{"compound": "SiGe3", "space_group": "P3m1", "method": "DFT (r2SCAN)", "E_form [eV/atom]": 0.0}